First-principles data

SiO₂(101) (α-cristobalite, 4.9 single silanols/nm²), band of the symmetric Si-C stretch of CH3 bonded to Si (mixed with the symmetric Si-O stretch of O bonded to two Si; motion of the slab's own bonds; one mode per cell) at the reacting site after the step O-H* + SiMe3(NC4H8) → O-SiMe2(NC4H8)* + CH4, simulation cell of 1.6 nm² by r2SCAN+rVV10 (remark: such values missed their lab check in r2SCAN+rVV10; the product may have lower forms; less sure, as it couples to atoms that were held) -> ω_harm 639 cm-1